Simulation summary

## Ca3(AsO4)2 in C2/m
DFT-HSE06 results
calculated VBM–CBM gap: 5.48 eV

## Fe3Al4 in I4/mmm
DFT-r2SCAN results
bulk modulus B_0: 140 GPa

## Cs2NpO4 in I4/mmm
DFT-r2SCAN results
bulk modulus B_0: 45 GPa

## CeNiAl in P-62m
DFT-r2SCAN results
resistivity–mean free path product along the worst axis: 53.7 ×10⁻¹⁶ Ω m²

## Ca3Au2In4 in C2/m
DFT-r2SCAN results
N(E_F): 0.41 per eV per atom

## Y2IrCu in P2_1/m
DFT-r2SCAN results
Im ε_inter at ħω = 3 eV: 12
Im ε_inter at ħω = 5 eV: 6.0

## TaNb3S6 in P6_322
r2SCAN shifted to the HSE06 gap results
calculated absorption edge offset above E_g: 0.37 eV
optical absorption edge at 10 μm⁻¹ (direct transitions only): 1.25 eV
α at 589 nm (direct transitions only): 31 per μm
ideal solar cell efficiency for a 0.5 μm thick absorber with direct absorption only: 16.0 %

## TiRuSn in Pnma
DFT-r2SCAN results
resistivity–mean free path product along the worst axis: 30.7 ×10⁻¹⁶ Ω m²
spin polarisation of the current: 9 %

## ZrNiIn2 in Cmcm
DFT-r2SCAN results
resistivity–mean free path product along the worst axis: 37.8 ×10⁻¹⁶ Ω m²

## C18H12N2NiO4 in C2/m
r2SCAN+rVV10 results
m_e*[001]: 1.4 m_0
electron effective mass along b: 4.0 m_0

## monazite LaCrO4
r2SCAN+U results
Curie point T_c: 15 K
T_ord (mean field): 19 K
paramagnetic Curie–Weiss temperature: 19 K
bandwidth of the spin-wave dispersion: 17 meV
D_sw: 41 meV Å²
exchange constant A: 0.20 pJ/m

## RbLiPdCl6 in P312
r2SCAN+rVV10 results
E_f: -1.33 eV atom⁻¹

## Zn2MnS3 in Cc
DFT-r2SCAN results
m_e* (5° from a*): 0.77 m_0
electron effective mass along b: 0.83 m_0
effective mass of electrons at an angle of 5° to the crystallographic c axis: 1.0 m_0

## Y3Rh3InSn2 in Amm2
DFT-r2SCAN results
average atomic basin volume of yttrium from Bader analysis: 15.3 Å3
average atomic basin volume of rhodium from Bader analysis: 24.6 Å3
average atomic basin volume of indium from Bader analysis: 22.5 Å3
average atomic basin volume of tin from Bader analysis: 23.5 Å3

## ScMgPtAu in F-43m
DFT-r2SCAN results
450 nm reflectance: 40 %
550 nm reflectance: 51 %
633 nm reflectance: 74 %
650 nm reflectance: 78 %

## L12 Cu3Zn
DFT-r2SCAN results
shortest Cu–Cu distance: 2.56 Å
Cu–Zn nearest-neighbor distance: 2.56 Å

## AgBiS2 in R-3m
r2SCAN shifted to the HSE06 gap with spin–orbit coupling results
calculated absorption edge offset above E_g: 0.87 eV
optical absorption edge at 10 μm⁻¹ (direct transitions only): 2.36 eV
α at 589 nm (direct transitions only): 0.00 per μm
ideal solar cell efficiency for a 0.5 μm thick absorber with direct absorption only: 9.4 %

## Ca2Ni3Cu4 in Fmmm
DFT-r2SCAN results
absorption cross section per unit volume of a small sphere in water from 400 to 700 nm: 22 μm²/μm³
absorption cross section per unit volume of a small sphere in water from 700 to 1350 nm: 4.9 μm²/μm³

## Rb4PdP2Se8 in P-1
r2SCAN with spin–orbit coupling results
r2SCAN+SOC band gap: 1.54 eV

## Sc5Ga4Al in P4/mmm
DFT-r2SCAN results
E_f: -0.60 eV atom⁻¹

## Ni3Sb2S2 in I213
DFT-r2SCAN results
E_f: -0.33 eV atom⁻¹

## FrZnCrF6 in Imma
r2SCAN+U results
V/N: 15.6 A^3/atom

## Ta2NbMn in P4/mmm
DFT-r2SCAN results
DOS at the Fermi level (SOC included): 0.66 per eV per atom
cohesive energy with SOC: 6.16 eV atom⁻¹

## scheelite-type EuVO4
DFT-r2SCAN results
hole eff. mass (ab plane): 3.3 m_0
hole effective mass along the c axis: 7.4 m_0